DFT results

HfGeSe (P4/nmm) | r²SCAN | modulus of rigidity: 79.3 GPa | Young's modulus of elasticity: 194 GPa | Poisson's ratio: 0.22 | density: 9.71 g/cc | bulk modulus (K): 117 GPa | universal anisotropy index A^U: 0.25 [experimental value: density 9.8 g/cm³ (tetragonal, X-ray density from lattice parameters)]
LaNiGe3 (Cmmm) | r²SCAN | atomic volume: 19 Å^3/atom
Ca2CuGe (P2_1/m) | r²SCAN | resistivity × MFP, worst axis: 61.9 ×10⁻¹⁶ Ω m² | current spin polarization: -14 %
La2InBi (Cmcm) | r2SCAN+rVV10 | avg. Im ε_inter for λ from 800 to 2500 nm: 14
RbFe2Te3 (Cmcm) | r2SCAN+rVV10 | band gap pressure coefficient: -73.5 meV/GPa | calculated band gap volume deformation potential: 1.43 eV | calculated dE_g^dir/d ln V: 1.22 eV | slope of ln(magnetic moment) vs. ln(volume): 0.22 | bulk modulus (K): 19.4 GPa
LaBi2Sb2 (Cmcm) | r2SCAN+rVV10 | calculated band-gap energy: 0.0 eV
ZrTiZnGa (I-4m2) | r²SCAN | bulk modulus B: 113 GPa
gruzdevite (Cu6Hg3Sb4S12) | r²SCAN | electron effective mass m*: 0.13 m0
Fe2CoRh (P4/mmm) | r²SCAN | interband contribution to ε2 at 0.5 eV: 30 | interband contribution to ε2 at 0.75 eV: 12 | interband contribution to ε2 at 1 eV: 11 | interband contribution to ε2 at 1.25 eV: 20 | interband contribution to ε2 at 1.5 eV: 22 | interband contribution to ε2 at 2 eV: 20
Na3Sc3ZrTe8 (R-3m) | r2SCAN+rVV10 | atomic volume: 30 Å^3/atom
Ag5GaAl2 (Immm) | r²SCAN | energy width ΔE of the hyperbolic window: 0.00 eV | avg. Im ε_inter for λ from 800 to 2500 nm: 52
Ba2(H2PO3)2(C2O4) (C2/c) | r2SCAN+rVV10 | convex hull distance ΔE_hull: 148 meV per atom | cohesive energy (E_coh): 5.21 eV/atom | density: 3.57 g/cc